r²SCAN+rVV10 run on fluorinated m-HfO₂(-111) with 18.3 F/nm², top Hf atom (originally bonded to 6 F; already out on the surface, 6.3 Å from its lattice site) carrying 3 hfac (the surface has 3 F fewer), in a rebuilt form of the surface, 1.31 nm² cell (remark: crowded by its periodic images; the surface has many rebuilt forms, and lower ones may exist; the surface is metastable, as it has a lower form) finished: Bader atomic charge of Hf = 2.87 e, total Bader charge of the ligands = -2.05 e, distance the Hf atom is displaced outwards = 0.09 angstrom, shortest hafnium–surface bond length = 2.20 angstrom, number of bonds anchoring the hafnium atom to the surface that remain = 3